Calculated properties

| formula | space group | system | method | remark | result |
|---|---|---|---|---|---|
| Ta2N | P-31m | Ge diffusing by the vacancy mechanism, replacing tantalum, with a tantalum-site vacancy as its partner | DFT (r2SCAN) | - | QTAIM (Bader) net atomic charge of Ge at the saddle point -0.16 e; transition-state germanium magnetic moment 0 μB; relaxation volume at the saddle point 0.3 Å^3; minimum Ge-N distance at the transition state 2.12 angstrom; minimum Ge-Ta distance at the transition state 2.73 angstrom |
| aminated monoclinic HfO2(001), with 3.8 bridging NH2 and 3.8 bridging OH per nm² | - | band of the antisymmetric N-H stretch of NH2 bonded to two Hf (3 modes per cell) at the reacting site before the step N-H* + HfCl4 → N-HfCl3* + HCl, 1.1 nm² cell | DFT (PBEsol) | such values missed their lab check in r2SCAN+rVV10 | mean harmonic wavenumber weighted by IR intensity 3483 cm-1 |
| Ga diffusion along the Σ11 (113)[1-10] symmetric tilt grain boundary in fcc Cu | - | - | DFT (r2SCAN) | this method missed its lab check | diffusion activation energy along [1-10], including any defect formation 1.27 eV; diffusion activation energy along [33-2], including any defect formation 1.75 eV; activation energy in the easiest direction minus the bulk value -0.60 eV; Qgb − Qv + E_seg (minimum over directions, E_seg < 0 for segregation) -0.71 eV |
| Ta4N5 | I4/m | interstitial Hf atom (Hf_{i}) | DFT (r2SCAN) | not checked against measurements; it pushes an atom of Ta off its site | E_sol(Hf) vs. bulk Hf -0.82 eV |
| Ir growth on Ir(211) by thermal ALD with alternating pulses of Ir(Cp)(COD) and H2O | - | doses: 10 Pa for 2 s then 100 Pa for 10 s, with 5 s purges, cod: 1,5-cyclooctadiene | a mean-field microkinetic model on RPBE//rev-vdW-DF2 (worse than guessing on published processes) | this model missed its lab check; every site acts as a step edge in the model; the precursor already loosens a ligand as it lands; the model has no sink for the precursor's carbon, so any that stays limits growth; self-limited growth | net areal density of Ir atoms added per cycle at 300 °C 0.18 atoms/nm²; net areal density of Ir atoms added per cycle at 400 °C 0.37 atoms/nm² |
| one Zr atom filling a single Ti vacancy 1.1 Å beneath the Si/Ti-terminated (0001) facet of Ti5Si3 | - | - | r2SCAN+rVV10 on rescaled rev-vdW-DF2 geometries | the same calculation in rev-vdW-DF2 missed its lab check on pure metals; the slab may have a lower magnetic state | E_sub (Zr replacing Ti, solid Zr and Ti as references) 0.31 eV; energy of segregation from the corresponding site 3.8 Å deep to this site (negative if favorable) -0.43 eV |
| fluorinated SiO2 Si-F scission by H2O with H3PO4 as the assisting species (Si(OSiH3)3-F cluster, aq.) | - | 3 additional explicit water molecules, 1 M etchant, associative mechanism | PBE0-D3(BJ)/SMD//B3LYP-D4 | this method missed its lab check | Gibbs free energy change from the separated reactants to the second intermediate, an adduct, at 25 °C 53.1 kJ/mol |
| amorphous Y2O3 network | - | reaction Y-O + H2 → Y-H + H-O of one molecule with one Y-O bond, transition state at one 2.29 Å bond chosen for its low TS energy, attacked Y coordinated by 6 O, leaving O by 3 Y at 104° and 151° to that bond | r2SCAN+rVV10 | a learned potential made the glass; the attacked bond doesn't fully break | Bader charge on Y at the site of attack 2.21 e; net Bader charge on the departing O -1.38 e; net atomic charge of the molecule's attacking H from Bader analysis -0.38 e; partial charge (Bader) on the transferred H 0.27 e |
| reaction Ni(tmeda)Cl2* → Ni(tmeda)Cl* + Cl* on Ni/Si-terminated NiSi(111) precovered with 5.2 Cl per nm² | - | 1.54 nm² cell, tmeda: tetramethylethylenediamine | harmonic transition-state theory on RPBE//rev-vdW-DF2 | the layer rearranges into a higher form than its reference, and a lower one may exist; the search may have missed a lower arrangement of the layer; may be too fast, as any rise to the separated fragments isn't counted; may be bound too weakly, as this method favours another spin; the reactant is unbound in this method, so this means little | log10(kf/s⁻¹) at 200 °C 10.8; log10(kf/s⁻¹) at 300 °C 11.1; log10(kf/s⁻¹) at 400 °C 11.4 |
| non-crystalline In–Ga–Zn oxide with [In]:[Ga]:[Zn] = 3:1:1 | - | O atom (bonded to 2 In and 1 Ga; 3.87 Å from the defect) at interstitial H (charge -1; as a hydroxyl; nearest metals Ga at 2.5 Å, In at 2.6 Å, In at 2.6 Å, Ga at 2.6 Å and In at 3.1 Å) | DFT (r2SCAN) | not checked against measurements; a learned potential made the glass; metals trap two of the electrons, and in HSE06 such forms are almost never as stable as charge +1; without the cell's charged background, about 0.2 eV higher per unit of positive charge; with the core hole its sign may differ | ΔEB(O 1s, initial state) with respect to the pristine-film O average 0.47 eV; change in the atom's initial-state O 1s binding energy on introducing the defect 0.23 eV |
| reaction SiH2(SiH3)-SiH3 + HF (Si-Si cleavage, aqueous, Si cluster model) | - | 1 extra explicit H2O, 1 M etchant, associative mechanism | ωB97M-V/SMD//B3LYP-D4 | this method missed its lab check | electronic energy change on forming the reactant complex from the isolated reactants -10.4 kJ/mol; Eel(TS1) − Eel(separated reactants) for Si–F bond formation with H transfer 103.0 kJ/mol; electronic energy of the second transition state relative to the separated reactants, Si-Si breaks and H transfer 103.4 kJ/mol; electronic energy of the exit-channel complex relative to the separated-reactant asymptote -93.1 kJ/mol |
| RhH(CO)4* dissociation to Rh(CO)4* + H* on CO/Rh(111) with 7.9 CO species/nm² | - | lateral cell area: 1.01 nm² | optB88-vdW//rev-vdW-DF2 | the same calculation in rev-vdW-DF2 missed its lab check on clean surfaces' barriers; a bond is so stretched that an adsorbate may be little more than its pieces; a ligand is bound by another atom than usual; a pose with a barely broken bond is lower; an adsorbed state may be short-lived; only an estimate, as no saddle converged | activation energy from the adsorbed reactant 0.06 eV |
| Ru2Al3 | I4/mmm | Cr diffusing by the vacancy mechanism, Al-site species + V_Al pair, chemical-potential range cut off by elemental precipitation or spontaneous vacancies, stability against other compounds not imposed | optB86b-vdW on r2SCAN geometries | the same calculation in r2SCAN missed its lab check; an upper bound; diffusion in real samples may be far faster | Ru-rich activation energy for diffusion via equilibrium vacancies 2.43 eV; Al-rich activation energy for diffusion via equilibrium vacancies 3.54 eV |
| V_O + N near the interface of amorphous SiO2 on beta-Ga2O3(-201) | - | 1.0 Å into β-Ga2O3 from interface 1 | HISS | one site in one model; a metastable level in HSE06; the same calculation in HSE06 missed its lab check | (0/-1) charge transition level above the VBM of β-Ga2O3 2.37 eV |
| gas-phase BCl3 + GeH2 → BCl2GeH2Cl insertion intermediate | - | on the singlet surface but off the reaction path, with the old bonds as well as the new | ωB97M-V//ωB97X-D3(BJ) | not checked against measurements | ΔH_298 with respect to the isolated reactants -70.5 kJ/mol |
| α-cristobalite SiO2(101) with 4.9 single silanols per nm² | - | surface O atom (bonded to Si, and to Sb of the adsorbate; 0.3 Å below the adsorbate-free surface's top heavy atom) beside the adsorbed product of the step O-Sb(OEt)2* + H2O → O-Sb(OH)(OEt)* + EtOH (earlier: Sb(OEt)3 binds at O-H and loses OEt as EtOH), coverage 0.61 per nm² | HSE06 ΔSCF on r2SCAN+rVV10 geometries | its lab check passed, but had no case like this; the product may have lower forms; less sure, as electrons probably drifted into a level that the hole pulls down | O 1s core ionization energy (relative to the vacuum level of the surface with no adsorbate, calibrated using one experimental peak) 537.25 eV; EB(O 1s) − EB(substrate O 1s) -0.70 eV |
| amorphous GeS2 network | - | one N2 molecule, lowest-energy solute site in one amorphous cell, centred 3.03 Å from the nearest atom of the solute-free host, minimum solute–host separation r(N–S) = 3.17 Å | r2SCAN+rVV10 | not checked against measurements; a learned potential made the glass | binding energy of the dissolved species in the host (free gas as zero, negative if bound) -0.10 eV; zero-point energy correction to the solution energy 0.03 eV |
| Pd2Si | P-62m | Fe2P-type structure, in tension along [0001], other stresses relaxed | DFT (r2SCAN) | - | Young's modulus E in the linear elastic regime 70 GPa |
| Mo(110), with half a layer of O in threefold hollows (2×1) | - | one impact of a neutral 35 eV Ar atom, incident along the normal, aimed at a point 0.1 Å from the highest atom, which is O, on a line that passes 0.10 Å from O 1.1 Å above the top and 1.65 Å from Mo at the top, slab at 0 K | DFT (r2SCAN) | not checked against measurements; one trajectory, not a mean | ΔE from the pre-impact slab and free projectile to the relaxed slab and everything that left it, at rest 3.15 eV |
| amorphous InGaZnO4 with 6.9 OH per nm² | - | band of the bend of OH bonded to In and Zn (the lower in wavenumber of 2 such; one mode per cell) at the reacting site before the step O-H* + O-SiH2(NEt2)* → (O)2SiH2* + HNEt2 (earlier: SiH2(NEt2)2 binds at O-H and loses NEt2 as HNEt2), 1.2 nm² cell | DFT (PBEsol) | such values missed their lab check in r2SCAN+rVV10; one small patch, and a learned potential made the glass; less sure, as it couples to atoms that were held | harmonic vibrational wavenumber ν̃ 708 cm-1 |
| alpha-quartz GeO2 | P3_121 | N-N pair (NO–NO), charge +1, spin 1/2, about C1 symmetry, nucleus: O with 2 Ge at 1.73 to 1.75 Å, 2.72 Å from the atom with the most spin | PBEsol on HSE06 geometries | - | isotropic hyperfine parameter a for ¹⁷O -24.3 MHz; anisotropic ¹⁷O hyperfine coupling constant b (A∥ = a + 2b) -2.17 MHz; ¹⁷O nuclear quadrupole coupling e²Qq/h -7.35 MHz; net spin within the atom's Voronoi cell 0.015 electrons |
| MgO | Fm-3m | Na on Mg's site, charge 0, spin 1/2, about Cs symmetry, nucleus: O with 5 Mg at 2.02 to 2.12 Å and 1 Na at 2.21 Å, 3.09 Å from the atom with the most spin | PBEsol on HSE06 geometries | HSE06, which gave the structure, may spread the hole too far; its structure isn't quite that of the measured centre; the sign means little, as η is near 1 | ¹⁷O nuclear quadrupole coupling e²Qq/h -1.33 MHz |
| otherwise H-terminated Si(110) | - | reaction GeCl3* + H* → GeCl2* + HCl(g) (elimination from an adsorbed fragment; the group's Cl leaves with the other site's H, and its Ge atom bonds to that site) at two bonded surface atoms (Ge-GeCl3 and Ge-H), lateral cell size 1.25 nm² | transition-state theory on rev-vdW-DF2//r2SCAN+rVV10 | not checked against measurements; the saddle may be that of another motion | log₁₀(k/s⁻¹) for barrier crossing at 400 °C 2.1; log₁₀(k/s⁻¹) for barrier crossing at 600 °C 5.0; log₁₀(k/s⁻¹) for barrier crossing at 800 °C 6.8; log₁₀(k/s⁻¹) for barrier crossing at 1000 °C 8.0 |
| amorphous Al2SiO5 network | - | one Ne atom, at one cell's bottleneck, in a ring of 2 Al, 3 Si and 5 O atoms, centred 1.62 Å from the nearest atom of the undisturbed glass, closest contact Ne to O 2.20 Å | PBE0-D3(BJ) on r2SCAN+rVV10 geometries | not checked against measurements; a learned potential made the glass | permeation barrier (highest point on the lowest-barrier path through the glass, relative to the free gas) 1.82 eV; activation energy for diffusion, from the most stable site to the top of the easiest path through the glass 1.65 eV |